{"compound": "Sn3GeSi2N8", "space_group": "Pm", "system": "+2% biaxial strain in the (100) plane", "method": "DFT (LDA)", "remark": "doubtful", "hole effective mass (harmonic mean over directions) [m0]": 1.672}
{"compound": "Sn4SSe3", "space_group": "Pm", "system": "+1% uniaxial strain along [001]", "method": "DFT-PBE", "remark": "doubtful", "hole effective mass (harmonic mean over directions) [m0]": 0.371}
{"compound": "ideal beta-cristobalite germanium dioxide", "space_group": "No. 227", "system": "at 1.5 GPa", "method": "DFT-PBE", "remark": "doubtful", "hole effective mass (harmonic mean over directions) [m0]": 1.953}
{"compound": "monoclinic SnPtS4", "space_group": "No. 12", "system": "-1% biaxial strain in the (100) plane", "method": "PBE+D3(BJ)", "remark": "doubtful", "hole effective mass (harmonic mean over directions) [m0]": 0.488}
{"compound": "monoclinic ordered Zr0.25Ti0.75O2", "space_group": "No. 8", "method": "DFT-PBEsol", "hole effective mass (harmonic mean over directions) [m0]": 2.748}
{"compound": "ferroelectric LiNbO3", "space_group": "R3c", "method": "DFT-PBEsol", "hole effective mass (harmonic mean over directions) [m0]": 1.853}
{"compound": "CsCdBr3", "space_group": "P63/mmc", "method": "DFT-r2SCAN", "remark": "doubtful", "hole effective mass (harmonic mean over directions) [m0]": 0.967}
{"compound": "rhombohedral MgAl2SnO6", "space_group": "No. 155", "method": "DFT-PBE", "hole effective mass (harmonic mean over directions) [m0]": 0.632}
{"compound": "monoclinic Al3B5N8", "space_group": "No. 8", "method": "PBEsol+D3(BJ)", "remark": "doubtful", "hole effective mass (harmonic mean over directions) [m0]": 0.716}
{"compound": "tetragonal ordered Ba0.5Sr0.5TiO3", "space_group": "No. 107", "system": "+2.4% biaxial strain in the (001) plane", "method": "GLLB-SC", "remark": "doubtful", "hole effective mass (harmonic mean over directions) [m0]": 1.772}
{"compound": "NaSbO3", "space_group": "R-3", "system": "on the lattice of NaBiO3", "method": "DFT-PBEsol", "hole effective mass (harmonic mean over directions) [m0]": 4.577}
{"compound": "hexagonal silica (SiO2)", "space_group": "No. 182", "method": "DFT (LDA)", "remark": "doubtful", "hole effective mass (harmonic mean over directions) [m0]": 1.592}